Simulation summary

gaseous Sb(SMe)3⁺ (doublet, cation of: tris(methanethiolato)antimony) was studied in ωB97X-D3(BJ), where its Hirshfeld charge on the Sb atom equals 0.45 e, its least positive Hirshfeld charge on one methanethiolato ligand equals 0.09 e, its most positive Hirshfeld charge on one methanethiolato ligand equals 0.24 e, its Hirshfeld spin population on the Sb atom equals 0.00, its lowest Hirshfeld spin population on one methanethiolato ligand equals -0.01 and its highest Hirshfeld spin population on one methanethiolato ligand equals 0.51.